DFT results

| Compound | System | Functional | Remark | Result |
|---|---|---|---|---|
| GaN(10-10), with one NH2 on each top Ga and one H on each top N | recoil ejection of NH2 from the surface, kick along the outward normal to the group NH2 as a whole, which has 1 N-Ga bond to the surface and whose N lies 0.73 Å below the highest atom, 0.99 nm² cell at 0 K | r2SCAN molecular dynamics | not checked against measurements; the threshold for a recoil of one of its atoms alone could be quite different | threshold recoil energy 4.07 eV; ratio of the threshold recoil energy to the frozen-atom removal energy 1.05 |
| clean (100) surface of MgO | recoil ejection of Mg from the surface, kick 25° from the outward normal at a random open azimuth to the Mg atom, which has 5 Mg-O bonds to the surface and lies 0.04 Å below the highest atom, 1.41 nm² cell at 0 K | r2SCAN molecular dynamics | not checked against measurements | threshold recoil energy 15.8 eV; ratio of the threshold recoil energy to the frozen-atom removal energy 1.41 |
| initially bare Si(100), with buckled dimers (p(2×2)), then modified (added HBr: 6.8 per nm²) | recoil ejection of SiBr3(SiH) from the surface, kick along the outward normal to the group SiBr3(SiH) as a whole, which has 2 Si-Si bonds to the surface and whose Si lies 3.10 Å below the highest atom, 1.18 nm² cell at 0 K | r2SCAN molecular dynamics | this method missed its lab check on differences between elements' cohesive energies; a weaker kick already tears the group apart; the threshold for a recoil of one of its atoms alone could be quite different | threshold recoil energy 7.15 eV; ratio of the threshold recoil energy to the frozen-atom removal energy 1.60 |
| adsorbate-free Fe(100) | recoil ejection of Fe from the surface, kick along the outward normal to the Fe atom, which has 9 Fe-Fe bonds to the surface and is outermost, 0.65 nm² cell at 0 K | r2SCAN molecular dynamics | this method missed its lab check on differences between elements' cohesive energies | threshold recoil energy 5.64 eV; ratio of the threshold recoil energy to the frozen-atom removal energy 1.04 |
| rearranged form of amorphous HfO2 with F, then modified (added HF: 5.0 per nm²) | recoil ejection of H from the surface, kick along the outward normal to the H atom, which has 1 H-F bond to the surface and lies 2.36 Å below the highest atom, 1.19 nm² cell at 0 K | r2SCAN molecular dynamics | not checked against measurements; a learned potential made the glass | threshold recoil energy 6.33 eV; ratio of the threshold recoil energy to the frozen-atom removal energy 1.02 |
| molybdenum (100) (clean starting surface, added chlorine coverage 20.2 nm⁻²) | recoil ejection of Cl from the surface, kick along the outward normal to the Cl atom, which has 1 Cl-Mo bond to the surface and lies 2.27 Å below the highest atom, 0.79 nm² cell at 0 K | r2SCAN molecular dynamics | this method missed its lab check on differences between elements' cohesive energies; it probably has to squeeze past another atom | threshold recoil energy 5.29 eV; ratio of the threshold recoil energy to the frozen-atom removal energy 1.43 |
| adsorbate-free monoclinic WO3(001) | recoil ejection of WO from the surface, kick along the outward normal to the group WO as a whole, which has 5 W-O bonds to the surface and whose W lies 1.65 Å below the highest atom, 1.08 nm² cell at 0 K | r2SCAN molecular dynamics | not checked against measurements; may be off, as the trajectory didn't conserve energy well; the threshold for a recoil of one of its atoms alone could be quite different | threshold recoil energy (at which the W leaves as WO3) 13.2 eV |
| fluorinated bixbyite In2O3(111) (3.4 bridging F nm⁻²) | recoil ejection of F from the surface, kick 50° from the outward normal at a random open azimuth to the F atom, which has 2 F-In bonds to the surface and is outermost, 1.78 nm² cell at 0 K | r2SCAN molecular dynamics | not checked against measurements; a weaker kick sends it skimming sideways, and might free it in the end | threshold recoil energy 9.35 eV; ratio of the threshold recoil energy to the frozen-atom removal energy 1.80 |